Compound	System	Functional	Remark	Nuclear quadrupole coupling constant C_Q of ¹⁷O [MHz]
InGaZnO4 in the amorphous phase	O atom (bonded to 2 In and 2 Ga at 1.86 to 2.34 Å), defect-free, quenched sample 5	LAK on r2SCAN geometries	such values missed their lab check; a learned potential made the glass	3.00